Calculated properties

Compound, Symmetry, Functional, Cell volume per atom [Å³ per atom]
Nb2Ni3RhAl6, "I4mm, no. 107", r²SCAN, 14
CoGaAl2, "Cmcm, no. 63", GGA-PBEsol, 14